With SevenNet-0 (machine-learned potential), we obtain for Te replacing Cl in TlCl in Cmcm (1 of 12 replaced) a ΔE$_{sub}$ of 1.8 eV.
With PBE+D3(BJ), we obtain for Br replacing Te in Sb$_{2}$Se$_{2}$Te in R3m (biaxial ε$_{∥}$ = +2% on (0001), doping level 1/7) a ΔE$_{sub}$ of -0.3 eV.
With DFT-LDA, we obtain for Br substituting for Se in HfSSe in P3m1 (1 in 9) (remark: doubtful: it includes the strain energy of another functional's geometry) a ΔE$_{sub}$ of -0.7 eV.
With DFT (r2SCAN), we obtain for Ga replacing Sn (site 2 of 3) in Sn$_{3}$Si$_{5}$ in Amm2 (1 of 12 replaced) a ΔE$_{sub}$ of -0.5 eV.
Calculations on Sb replacing Si in LiRh$_{2}$Si$_{2}$ in P4/mbm (1 of 12 replaced) with DFT (r2SCAN) yield a ΔE$_{sub}$ of 2.0 eV.
With DFT (r2SCAN), we obtain for Ga replacing Al (site 3 of 4) in TiTaAl$_{4}$ in Amm2 (1 of 24 replaced) (remark: doubtful: it includes the strain energy of another functional's geometry) a ΔE$_{sub}$ of 0.1 eV.
Calculations on Cl substituting for Se (site 2 of 7) in TiPt3SSe7 in Pm (1 in 14) with SevenNet-l3i5 (machine-learned potential) (remark: doubtful: it includes the strain energy of another functional's geometry) yield a ΔE$_{sub}$ of 0.3 eV.
With AM05, we obtain for Zn replacing Cu in CuAu-ordered CuInS$_{2}$ (1 of 8 replaced) (remark: doubtful: it includes the strain energy of another functional's geometry) a ΔE$_{sub}$ of 0.2 eV.
Calculations on Ga replacing Mg (site 2 of 3) in Mg$_{3}$Al$_{2}$O$_{6}$ in R3m (1 of 12 replaced) with DFT (PBEsol) yield a ΔE$_{sub}$ of 3.1 eV.
Calculations on Sb substituting for Ge in SiGeN2O in P21 (1 in 6) with DFT (PBEsol) (remark: doubtful: it includes the strain energy of another functional's geometry) yield a ΔE$_{sub}$ of 3.3 eV.
Calculations on Zn substituting for Al in fluorite-type Al2Cu in Fm-3m (1 in 16) with DFT (r2SCAN) (remark: doubtful) yield a ΔE$_{sub}$ of 0.5 eV.
With DFT (PBEsol), we obtain for Pb replacing Li in LiZnP in F$\bar{4}$3m (1 of 16 replaced) a ΔE$_{sub}$ of 4.7 eV.
With DFT (PBEsol), we obtain for Te replacing Cl in Cs$_{2}$AgSbCl$_{6}$ in I4/mmm (1 of 18 replaced) a ΔE$_{sub}$ of 2.6 eV.
Calculations on Y replacing Ca in CrB-type CaSi (1 of 16 replaced) with DFT (PBEsol) yield a ΔE$_{sub}$ of -0.5 eV.
With DFT (r2SCAN), we obtain for Se replacing S (site 4 of 5) in a sheet of Nb$_{2}$W$_{2}$MoS$_{10}$ (1 of 20 replaced) a ΔE$_{sub}$ of 0.4 eV.
With PBE+D3(BJ), we obtain for Sc replacing Ti in TiAsCl in P3m1 (biaxial ε$_{∥}$ = -1% on (0001), doping level 1/9) a ΔE$_{sub}$ of -0.7 eV.